DFT results

r²SCAN gives Si at the symmetric [1-100] tilt grain boundary with (11-21) boundary plane in hcp Ru (one solute per 0.84 nm² of boundary area) (remark: this method missed its lab check) a segregation energy at the most stable site, relative to a substitutional site in bulk Ru (negative = favorable segregation) of -0.76 eV.